Calculated properties

HSE06 on r2SCAN+rVV10 geometries gives Ga-substituted m-phase ZrO₂ (P21/c) with a Ga cation fraction of 6.25% and a compensating O-vacancy fraction of 1.56% (in-plane lattice fixed to the polar phase's (001) plane at +2% biaxial strain, most stable orientation of this phase, one Zr₃₀Ga₂O₆₃ special quasirandom structure) (remark: not checked against measurements) an energy above the polar Pca2_1 film of -89.2 meV per formula unit. HSE gives a Ga vacancy near the interface of SiO2 on the polar faces of Al0.25Ga0.75N (0.8 Å into the Al0.25Ga0.75N from interface 1, the metal face, (0001), of Al0.25Ga0.75N against SiO2, at a site bonded to 3 N + 1 O) (remark: one site in one model; the defect moves or rebonds away from this site) a net spin magnetic moment in charge state +4 of 1 μB, a d(N–N), shortest across the vacancy in the +4 charge state of 1.09 Å and a maximum Hirshfeld spin moment on a single atom (N), charge state +4 of 0.76 μB. rev-vdW-DF2 predicts that atomic H coadsorbed with a pre-existing Br adlayer (7.9 atoms nm⁻²) on Si-terminated TaSi₂(101̄2) (in-plane cell area 1.53 nm²) (remark: the surface itself rearranges; the layer has a lower arrangement that the search missed; may include a further rebuilding of the surface) has a minimum bond length from adsorbed-species hydrogen to surface silicon of 1.71 Å and a minimum bond length from adsorbed-species hydrogen to surface tantalum of 1.90 Å. PBEsol + non-self-consistent spin-orbit coupling on rescaled r2SCAN geometries predicts that a freestanding 0.71-nm-thick (0001)-oriented thin film of WC (tungsten monocarbide) (#187) (5-atomic-layer slab, W termination on both surfaces, ordered H overlayer adsorbed on the upper one at a coverage of 6.8 atoms/nm², 300 K, current ∥ [112̄0]) (remark: not checked against measurements) has a ballistic conductance normalised to width of 6.00 G₀/nm, a ballistic conductance per unit cross-sectional area of 0.658 ×10¹⁵ S/m², a ballistic conductance per unit area relative to bulk of 2.20, an electrical conductivity normalized to the bulk value for the same constant relaxation time of 1.76 and a ballistic conductance normalised by that of the bare film for the same transport direction of 0.982. r²SCAN gives CdSe (P63mc) (wurtzite structure, in tension along [10-10], other stresses relaxed) a tensile modulus at low strain of 42 GPa. HISS predicts that the complex formed by substitutional carbon on the nitrogen site and substitutional boron on the silicon site (C_N–B_Si) in beta-trisilicon tetranitride (#176) (N site surrounded by 3 Si atoms averaging 1.73 Å away, m_tot(q = +1) = 1 μB, m_tot(q = 0) = 0 μB) (remark: this method missed its lab check) has a (1+/0) defect level above the top of the valence band of 1.81 eV and a (1+/0) defect level below the bottom of the conduction band of 4.81 eV. HSE gives the complex formed by substitutional zinc on the gallium site and substitutional lithium on the gallium site (Zn_Ga–Li_Ga) in wurtzite gallium mononitride (#186) (charge -1, spin 1, about Cs symmetry, nucleus: Zn with 4 N at 2.00 to 2.03 Å, part of the defect, 3.29 Å from the atom with the most spin) a ⁶⁷Zn electric quadrupole coupling e²qQ/h of 12.2 MHz, a ηQ of 0.80, an integrated spin magnetization in the atom's Voronoi volume of 0.018 electrons, a Ns↑ − Ns↓ in the atom's PAW sphere of -0.006 electrons and an integrated d spin density inside the atomic PAW sphere of 0.026 electrons. r²SCAN gives Si3Ge (P-4m2) with Se on 6.25% of the Ge sites (7.5×10²⁰ cm⁻³) (ordered alloy, periodic array of neutral dopants, at the undoped r2SCAN lattice, no spin-orbit coupling) (remark: not checked against measurements; its carriers are neither clearly free nor bound) a doping-induced valence band edge shift (aligned at the host cores) of -0.100 eV, a Bloch character retained by the valence band edge of 96 % and a proportion of the VBM wavefunction residing on Se of 2.0 %. DD-PBE0 on HSE06 geometries gives Sc on Hf's site next to a vacancy of O in monoclinic HfO2 (P21/c) (charge +2, spin 1/2, on the O site with 3 Hf at a mean 2.08 Å, about C1 symmetry, nucleus: Sc with 6 O at 2.04 to 2.17 Å, part of the defect, 2.17 Å from the atom with the most spin) (remark: not checked against measurements) a ⁴⁵Sc quadrupolar coupling constant CQ of -31.2 MHz. LC-ωPBE-D3(BJ)/SMD//B3LYP-D4 gives H₃O⁺-mediated Sn–O bond hydrolysis in Sn(OH)–OSnOH (SnO cluster model) in aqueous solution (3 extra explicit H2O, [etchant] = 1 M, hydrolysis pathway) (remark: this method missed its lab check; no saddle was found, so a constrained structure stands in for it; includes the metal's uptake of water; the metal may hold too few waters; forms with a further bridge, which can be much lower, were left out) a Gibbs energy of the transition state relative to the separated reactants (Sn-O forms and Sn-O breaks, 25 °C) of -71.3 kJ/mol. HSE06+D3(BJ) gives S substituting for O near the interface of amorphous SiO₂ on single-layer MoS₂ (3.2 Å into the amorphous SiO2 from interface 2, at a site bonded to 2 Si, Fermi level at the VBM of monolayer MoS2, against orthorhombic S8 and O2 molecules) (remark: one site in one model; not checked against measurements) a ΔHf (q = 0) of 3.34 eV. r2SCAN+rVV10//rev-vdW-DF2 gives adsorbed Al(CH₃)₃ on Al-terminated Al₃Ti(110) carrying 15.0 pre-adsorbed F per nm² (in-plane cell area 1.4 nm²) (remark: the same calculation in rev-vdW-DF2 missed its lab check on clean surfaces; the surface itself rearranges; an adsorbed state may be short-lived; the layer has a lower arrangement that the search missed; may include a further rebuilding of the surface; it binds differently on the clean surface) an E_ads − E_ads(clean surface), positive if weaker of 0.20 eV. harmonic transition-state theory on r2SCAN+rVV10//rev-vdW-DF2 gives TiF₃(ads) → TiF₂(ads) + F(ads) on C54-TiSi₂(131) (Si/Ti termination, a < b < c) (remark: the same calculation in rev-vdW-DF2 missed its lab check on barriers) a log10 of the forward rate constant in s⁻¹ at 200 °C of 0.3, a log10 of the forward rate constant in s⁻¹ at 300 °C of 2.5, a log10 of the forward rate constant in s⁻¹ at 400 °C of 4.0 and a log10 kb (s⁻¹ per site, unit coverages) at 300 °C of 2.8. HSE predicts that S on P's site next to a vacancy of In in zinc-blende InP (F-43m) (charge 0, spin 1, about Cs symmetry, nucleus: P with 4 In at 2.56 to 2.57 Å, 4.07 Å from the atom with the most spin, mean of 2 alike) (remark: the ground state is unsure) has an integrated spin magnetization in the atom's Voronoi volume of 0.042 electrons, a Ns↑ − Ns↓ in the atom's PAW sphere of 0.002 electrons and a p-projected spin magnetization within the atom's PAW sphere of 0.024 electrons. r2SCAN with HSE06 band edges predicts that substitutional rhenium on the zinc site (Re_Zn) in MgZn₃Se₄ (#215) (chemically ordered alloy) (remark: spin-orbit coupling matters here, and is left out; less sure for a partly filled d or f shell; the host's gap may be too narrow) has a (2+/1+) defect level above the top of the valence band of 0.82 eV and a (2+/1+) defect level below the bottom of the conduction band of 1.82 eV. HSE06 on r2SCAN geometries gives interstitially incorporated Ni in amorphous TiSi₂O₆ (averaged over the lowest-energy site in each cell) (remark: not checked against measurements; a learned potential made the glass) a (2+/1+) defect level above the top of the valence band of 2.84 eV. ωB97M-V/SMD//B3LYP-D4 predicts that the second transition state in the aqueous cleavage of the Si-C bond of Si(OH)3-CH3 (a cluster model of a low-k organosilicate) by acid hydrolysis with H3O⁺ (1 further explicit water, etchant at 1 mol/L, dissociative path; at this point: H transfer) has a Wiberg bond order (WBO) of the silicon–carbon bond to the leaving group of 0.03, an IAO atomic charge at the Si centre of 1.98 e and a partial charge on the leaving carbon from intrinsic atomic orbital analysis of -0.68 e. r2SCAN+rVV10 gives the etch step *PH2 + *PH → *P + PH3(g) (PH3 forming from PH2 and a neighbouring PH; once the site has reacted with 3 HCl) on clean (110) facet of GaP (simulation cell of 1.25 nm²) a P-H distance at the transition state (a bond that the reaction forms) of 1.85 Å, a phosphorus–hydrogen separation in the transition state for the bond that breaks of 1.67 Å, a P···Ga distance in the TS, shorter of the two bonds that break of 2.41 Å, a transition-state P-Ga bond length, longer of the two bonds broken of 3.30 Å and a transition-state imaginary frequency ν‡ (lower limit) of 908 cm-1. HSE06 ΔSCF on r2SCAN geometries predicts that Ca on Al's site next to F on O's site in alpha-Al2O3 (R-3c) (charge -2, atom: Ca with 5 O at 2.11 to 2.42 Å and 1 F at 2.18 Å, part of the defect) (remark: such values missed their lab check, which had only other elements) has a Ca 2p core-level shift with respect to Ca_Al in the -1 charge state of -0.69 eV. r²SCAN gives an In atom (with a share of the trapped electrons; neighbours O at 2.17 and 2.18 Å; nearest metal In at 3.08 Å; 2.49 Å from the defect) at an O vacancy holding one H (charge -1; as H on metal; the missing O was bonded to 2 In and 1 Ga; nearest metals Ga at 1.6 Å, In at 2.4 Å, In at 2.5 Å, Ga at 3.2 Å and Ga at 3.4 Å) in amorphous In-Ga oxide (In:Ga = 1:2) (remark: a learned potential made the glass; metals trap two of the electrons, and in HSE06 such forms are almost never as stable as charge +1; includes a lasting rearrangement of the glass) a gain ΔNs in sphere-integrated s-state occupation, referenced to the same atom in the defect-free system of 0.40. HSE06 on r2SCAN geometries gives an O atom (bonded to 1 In, 1 Ga and 1 Zn; to 1 In, 2 Ga and 1 Zn without the defect; 3.40 Å from the defect) at an O vacancy holding two H (charge +2; as one H on metal and a hydroxyl; the missing O was bonded to 2 Ga and 1 Zn; nearest metals Ga at 1.9 Å, Ga at 2.2 Å, Zn at 2.6 Å, Ga at 3.0 Å and Ga at 3.6 Å) in a-In–Ga–Zn–O with cation ratio In:Ga:Zn = 1:4:1 (remark: such values missed their lab check; a learned potential made the glass) a ¹⁷O NMR quadrupolar coupling parameter C_Q of 4.43 MHz. DD-RSH-CAM predicts that substitutional strontium on the aluminum site (Sr_Al) in InAl₃P₄ (#215) (chemically ordered alloy) has a nearest-neighbour distance dNN of Sr (neighbour: P), charge +1 of 2.84 Å, an off-center distance of the Sr dopant, charge state +1 of 0.48 Å, a nearest-neighbour distance dNN of Sr (neighbour: P), charge 0 of 2.79 Å, an off-center distance of the Sr dopant, charge state 0 of 0.39 Å, a nearest-neighbour distance dNN of Sr (neighbour: P), charge -1 of 2.78 Å and an off-center distance of the Sr dopant, charge state -1 of 0.08 Å. r²SCAN predicts that an O atom (bonded to 1 In and 3 Zn; 3.63 Å from the defect) at interstitial H (charge -1; as a hydroxyl; nearest metals Ga at 2.4 Å, Ga at 2.4 Å, In at 3.0 Å, In at 3.0 Å and Zn at 3.3 Å) in amorphous In-Ga-Zn oxide (In:Ga:Zn = 3:1:1) (remark: not checked against measurements; a learned potential made the glass; metals trap two of the electrons, and in HSE06 such forms are almost never as stable as charge +1; includes a lasting rearrangement of the glass; without the cell's charged background, about 0.2 eV higher per unit of positive charge; with the core hole its sign may differ) has a ΔEB(O 1s, initial state) with respect to the pristine-film O average of 0.38 eV and an initial-state O 1s core-level binding energy shift relative to the same atom in the defect-free structure of -0.17 eV. ωB97M-V/C-PCM//B3LYP-D4 with no outer waters and a literature proton hydration energy predicts that the aqueous equilibrium [Mn(C2H7NO)(H2O)4]²⁺ ⇌ [Mn(C2H7NO)(OH)(H2O)3]⁺ + H⁺ (ligand, in any protonation state: ethanolamine) (remark: the same calculation in ωB97M-V/SMD missed its lab check) has an acidity constant pK_a at 25 °C of 9.1. r²SCAN gives an isolated [110] wire in vacuum, 0.96 nm in diameter, of RuSi (ruthenium monosilicide) (#221) (24 atoms/cell, cell formula Ru₁₂Si₁₂) (remark: not checked against measurements) a formation energy per atom relative to the parent bulk crystal at 0 K of 0.728 eV/atom and a surface excess energy based on nominal area at 0 K of 2.25 J/m². ωB97M-V/C-PCM//B3LYP-D4 predicts that Si–O bond cleavage by aqueous HF₂⁻ in the low-k organosilicate cluster model Si(CH₃)(OH)₂-OSiH₃ (microsolvated with 1 extra H2O, 1 mol·L⁻¹ etchant, associative (via adduct)) (remark: this method missed its lab check; the change with temperature is unreliable; with so few waters the barrier may be far off) has a decadic logarithm of the Eyring–Polanyi rate per bond in s⁻¹ at 80 °C with etchant at 1 mol dm⁻³ of 3.3. HISS predicts that the complex formed by a hydrogen interstitial and substitutional fluorine on the oxygen site (Hᵢ–F_O) in HfZrO₄ (hafnium zirconate) (#7) (at an O site coordinated by 1 Hf and 2 Zr (mean distance 2.11 Å), magnetic moment 1 μB in charge state -1 and 0 μB in charge state -2) (remark: one charge is never the lowest (negative U)) has a mass-weighted lattice relaxation ΔQ between the -1 and -2 charge states of 7.88 amu^½ Å and a ΔR_max between charge states -1 and -2 of 1.00 Å. r²SCAN gives an O atom (bonded to 1 Ga and 3 Zn; 2.76 Å from the defect) at an O vacancy (charge 0; the missing O was bonded to 2 Ga and 2 Zn; nearest metals Ga at 1.5 Å, Zn at 1.5 Å, Ga at 1.9 Å, Zn at 2.9 Å and Ga at 3.5 Å) in a-GaZnO (Ga:Zn = 1:2) (remark: not checked against measurements; a learned potential made the glass; with the core hole its sign may differ) a ΔEB(O 1s, initial state) with respect to the pristine-film O average of 1.00 eV and an initial-state O 1s core-level binding energy shift relative to the same atom in the defect-free structure of 0.00 eV. r2SCAN+rVV10 predicts that the reaction Al(py)* + pyridine(g) → Al(py)2* (py = pyridine) at a top Al atom (originally bonded to 6 F) on 6-fold site of α-AlF₃(011̄2) (surface area of 1.92 nm² per cell) (remark: not checked against measurements; a state may be metastable) has a ΔE_uptake of the ligand of -0.32 eV. rev-vdW-DF2//r2SCAN+rVV10 gives the reaction HCl(g) → Cl(surface) + 1/2 H2(g) on Cl/Ir(100) with 20.4 Cl atoms nm⁻² adsorbed on the originally clean surface (surface area of 1.18 nm² per cell) (remark: r2SCAN+rVV10 missed its lab check; a rebuilt layer, which a real surface needn't reach; r2SCAN+rVV10's magnetism here may be an artefact) a mean energy of reaction for building up this coverage from zero of -0.20 eV. r2SCAN+rVV10//PBE0-D3(BJ) predicts that the gas-phase reaction Zn(C2H5)2 → ZnH(C2H5) + C2H4 (remark: the same calculation in ωB97M-V missed its lab check) has a heat of reaction, ΔH, at 298 K of 110.1 kJ/mol. transition-state theory on r2SCAN+rVV10 gives a single Ni adatom on Pt(111) (remark: this method missed its lab check on barriers) a rate constant k_hop(25 °C) per path, easiest direction of 2e+08 s⁻¹, a rate constant k_hop(100 °C) per path, easiest direction of 1.4e+09 s⁻¹, a rate constant k_hop(250 °C) per path, easiest direction of 1.3e+10 s⁻¹ and a rate constant k_hop(400 °C) per path, easiest direction of 4.3e+10 s⁻¹.